With LAK on r²SCAN geometries, we obtain for an O atom (bonded to 3 In and 1 Ga; 2.88 Å from the defect) at an O vacancy holding one H (charge -1; as H on metal; the missing O was bonded to 3 Ga; nearest metals Ga at 1.9 Å, Ga at 2.4 Å, Ga at 2.5 Å, Ga at 2.7 Å and Zn at 3.4 Å) in InGaZnO4 quenched into the amorphous state at 3 K ps⁻¹ (remark: such values missed their lab check; a learned potential made the glass; it may ionize in a larger cell; metals trap two of the electrons, and in HSE06 such forms are almost never as stable as charge +1) an electric quadrupole coupling constant C_Q of the O-17 nucleus of 2.19 MHz.